Crystal & Space group & Case & Functional & Remark & Result \\
\hline
orthorhombic PdTa$_{4}$V & Amm2, no. 38 & - & r2SCAN meta-GGA & - & density 14.60 g/cc; mean nearest-neighbour (NN) spacing 2.706 Å; lattice parameter a 3.244 Å; lattice constant b 4.657 Å; length of lattice vector c 13.27 Å; mean V–neighbor distance (8 nearest neighbors) 2.750 Å \\
tetragonal RhSbTa$_{6}$ & P$\bar{4}$m2, no. 115 & - & SevenNet-l3i5 (machine-learned potential) & - & cell volume per atom 18.1 Å³/atom \\
IrS2O8 & C2/m & Cl substituting for O (site 1 of 3), 1 in 24 & AK13 & - & total spin magnetic moment of the cell 2 Bohr magnetons; max. atomic spin moment m$_{s}$ 0.624 Bohr magnetons \\
Sc2Zr2O7 & C2/m & (010) surface, 4.4 Å film & SevenNet-0 (machine-learned potential) & - & surface formation energy 1.05 J/m² \\
orthorhombic AlGaTe$_{5}$ & Cmc2$_{1}$, no. 36 & - & rev-vdW-DF2 & - & formation energy from the elements -0.26 eV atom⁻¹ \\
trigonal HfPdTe$_{4}$ & P$\bar{3}$m1, no. 164 & I substitutional on Te (I$_{Te}$) (next to 3 Pd), 1 of 16 replaced & OFR2 & doubtful: it includes the strain energy of another functional's geometry & substitution energy 0.13 eV \\
Y3SnTe2 & Immm & I substituting for Te, 5.56% I & r2SCAN+SOC & - & DOS near E$_{F}$ (about ±0.4 eV) 0.370 states/eV per atom \\
MgCdS2 & Pna21 & (010) surface, 8.1 Å film & r2SCAN meta-GGA & - & surface formation energy 0.53 J/m² \\